Simulation summary

Task: estimate the r²SCAN result for Os2 Si2 Yb1 (#139).
Answer: formation energy -0.68 eV per atom

Q: What does GGA-PBE give for lead aluminate (#40)?
A: The formation energy is -2.47 eV per atom.